Calculated properties

HSE06 gives neutral V_{Cu} in Y2Rh3Cu (R-3m) (24-site supercell, all Δμ = 0 relative to the elemental phases) (remark: doubtful: it includes the strain energy of another functional's geometry) a formation energy of 1.88 eV.

optB88-vdW gives neutral V_{Si} (site 1 of 2) in La8Si5As (I-4) (28-site supercell, all Δμ = 0 relative to the elemental phases) (remark: doubtful: it includes the strain energy of another functional's geometry) a formation energy of 2.28 eV.

r2SCAN+rVV10 predicts that neutral V_{Se} in WMo3S6Se2 (Imm2) (24-site supercell, all Δμ = 0 relative to the elemental phases) (remark: doubtful: it includes the strain energy of another functional's geometry) has a formation energy of 3.02 eV.

LDA predicts that neutral S_{Te} (site 4 of 4) in a sheet of Ga6Te4SeS (60-site supercell, all Δμ = 0 relative to the elemental phases) (remark: doubtful: it includes the strain energy of another functional's geometry) has a formation energy of -0.70 eV.

PET-OMat-S (machine-learned potential) predicts that a neutral Co vacancy (4-fold site) in Co9B2Si4 (I-42m) (30-atom cell, from the pure elements) has a formation energy of 1.09 eV.

r2SCAN+rVV10 predicts that a neutral Ti vacancy (14-fold site) in Ti4Fe5Al (P4/mmm) (40-atom cell, from the pure elements) (remark: doubtful: it includes the strain energy of another functional's geometry) has a formation energy of 4.22 eV.

HSE06 gives neutral V_{Ni} in Hf2ZrNi4Sb4 (I-42m) (33-site supercell, all Δμ = 0 relative to the elemental phases) (remark: doubtful: it includes the strain energy of another functional's geometry) a formation energy of 1.68 eV.

MACE-MPA-0 (machine-learned potential) gives neutral V_{Sn} (site 1 of 3) in TiSn3S5Se3 (P1) (24-site supercell, all Δμ = 0 relative to the elemental phases) (remark: doubtful: it includes the strain energy of another functional's geometry) a formation energy of 2.77 eV.

r2SCAN+rVV10 predicts that a neutral Sb-on-Ga antisite (5-fold site) in Sr2Pt4Ga3Sb (P-4m2) (30-atom cell, from the pure elements) (remark: doubtful: it includes the strain energy of another functional's geometry) has a formation energy of 0.19 eV.

HSE06 gives neutral Ar_{i} in Sr2Ag3GaAl4 (P-4m2) (30-site supercell, all Δμ = 0 relative to the elemental phases) (remark: doubtful: it includes the strain energy of another functional's geometry) a formation energy of 4.23 eV.

HSE06 predicts that a neutral Cr vacancy in CrCo2Ga (P4/mmm) (32-atom cell, from the pure elements) (remark: doubtful: it includes the strain energy of another functional's geometry) has a formation energy of 1.61 eV.

r2SCAN+SOC gives neutral V_{Sb} (site 5 of 6) in Ga2Al2AsSb3 (Cm) (48-site supercell, all Δμ = 0 relative to the elemental phases) (remark: doubtful: it includes the strain energy of another functional's geometry) a formation energy of 3.25 eV.